{"formula": "As on Ga's site with added H near the interface of Al2O3 on As-terminated In0.5Ga0.5As(001)", "case": "5.5 Å into the In0.5Ga0.5As from interface 1, the upper As-terminated (001) face of In0.5Ga0.5As against Al2O3", "xc": "TASK", "remark": "one site in one model; the passivant doesn't stay bonded at the defect; the same calculation in HSE06 missed its lab check", "defect transition level (+1/-1) above E_V of In0.5Ga0.5As [eV]": 0.61}
{"formula": "V_As near the interface of coherently strained In0.5Ga0.5As on InP(001)", "case": "In0.5Ga0.5As side of interface 1, d = 3.7 Å, NN = 2 Ga + 2 In", "xc": "TASK", "remark": "one site in one model; one charge is only metastable; the defect moves or rebonds away from this site; not converged with the cell's size; the same calculation in HSE06 missed its lab check", "defect transition level (-1/-3) above E_V of In0.5Ga0.5As [eV]": 1.02, "defect transition level (-2/-3) above E_V of In0.5Ga0.5As [eV]": 0.90}
{"formula": "an As vacancy near the interface of pseudomorphic In0.5Al0.5As on In0.5Ga0.5As(001)", "case": "2.2 Å into the In0.5Al0.5As from interface 1, at a site bonded to 2 Al + 2 In", "xc": "DFT (r2SCAN)", "remark": "one site in one model; one charge is only metastable; the defect moves or rebonds away from this site; includes a wider rearrangement of the stack; not converged with the cell's size; the same calculation in HSE06 missed its lab check", "defect transition level (-2/-3) above E_V of In0.5Ga0.5As [eV]": 0.87}